gaseous SiPhF3, name: trifluoro(phenyl)silane by PBE0-D3(BJ)//ωB97X-D3(BJ) (remark: not checked against measurements) → vertical ionization potential 9.73 eV, adiabatic ionization energy (AIE) 9.42 eV